Computed values

* monoclinic Cu4Zn5Ga (C2/m): r2SCAN meta-GGA interband ε2 (3 eV) 11, interband ε2 (5 eV) 5.2
* cubic NaYbIrH6 (F-43m): r2SCAN meta-GGA highest NQR line (H) 0.060 MHz
* tetragonal ZrPt9Sn2 (P4/mmm): r2SCAN meta-GGA colour CIELAB (L*) 82, colour CIELAB (a*) -1, colour CIELAB (b*) 1, colour CIELAB (C*) 1
* tetragonal Ba2CaPd3Bi4 (P-4m2): r2SCAN+rVV10 (remark: metallic, and in good metals electrons carry most of the heat) bulk over shear modulus 2.87, longitudinal sound speed 3.14 km/s, transverse sound speed 1.53 km/s, mean sound speed 1.72 km/s, Debye temperature 168 K, minimum lattice thermal conductivity 0.37 W/(m K)